{"compound": "ZB gallium arsenide", "system": "(Va_As + Si_Ga) complex, charge +1, spin 1/2, about Cs symmetry, nucleus: As with 1 Si at 2.39 Å and 3 Ga at 2.48 to 2.49 Å, 2.39 Å from the atom with the most spin, mean of 2 alike", "method": "r²SCAN on HSE06 geometries", "remark": "this charge is never the stable one; the isotropic part lacks core polarization; in a test radical the isotropic part was over 25% off the all-electron value", "⁷⁵As isotropic hyperfine coupling constant a_iso [MHz]": 48.2, "⁷⁵As dipolar hyperfine coupling A_dip (A∥ = A_iso + 2A_dip) [MHz]": 18.6}